Simulation summary

With SevenNet-l3i5 (machine-learned potential), we obtain for tetragonal GaAlSr2Ba4O2 in I4/mmm (remark: doubtful: the cell and its end members may not have kept one structure) a formation energy referenced to the P4/mmm phases of Ba2SrAlO and Ba2SrGaO of -1.525 meV atom⁻¹.